Task: estimate the r2SCAN+rVV10 result for a surface Cu atom (bonded to 2 O; 0.9 Å below the adsorbate-free surface's top heavy atom; one of 2 alike) beside reacted trisilylamine (split into H8NSi3 (on Cu and O) and H (on Cu)) on bare, unpassivated (111) Cu2O (coverage = 0.81/nm2) (remark: another termination may be more stable; the surface is metastable, as it has a lower form; other products may be lower).
Answer: shortest Cu-O bond distance 1.85 Å and max. Cu-O bond distance 1.96 Å

Q: What does r2SCAN+rVV10 give for polar Pca2₁ HfO2 with cation-site fractions of 3.12% Sc and 3.12% V (zero external stress, single Hf30ScVO64 SQS cell, concerted ferroelectric switching by O migration across the cation layers via Pbcm)?
A: The VTS per cation is 32.12 Å^3 and the calculated electronic band gap (at the transition state) is 2.00 eV.